DFT results

crystal  theory  remark  stretched Si-Cl bond length in the TS geometry (bond breaking) [angstrom]  abs(ν_imag) at the TS, rigid slab [cm⁻¹]  net adsorbate charge at the transition state from Bader analysis [e]  ZPE correction to E_a,fwd [eV]
*SiCl2 → *SiCl + *Cl on NbSi2(10-12) (Si-terminated)  rev-vdW-DF2  -  2.34  31  -0.60  -0.02
elementary step SiCl3CH2CHCH2* → SiCl2CH2CHCH2* + Cl* on the Ni-terminated (100) surface of δ-Ni2Si (axes b < a < c)  rev-vdW-DF2  -  2.14  86  -0.23  -0.02
dissociation of SiCl2OC(CH3)(CHC(CH3)(O))* into SiClOC(CH3)(CHC(CH3)(O))* and Cl* on Si-terminated PtSi(011) (lattice parameters b < a < c)  rev-vdW-DF2  the barrier may be far too high, as the path may not begin at the reactant's lowest pose  2.88  60  -1.52  -0.02
Cl loss from SiCl2OCH(CH2N(CH3)2)(CH3)* to give SiClOCH(CH2N(CH3)2)(CH3)* + Cl* on the Ni/Si-terminated (111) facet of NiSi  rev-vdW-DF2  -  2.78  72  -0.41  -0.01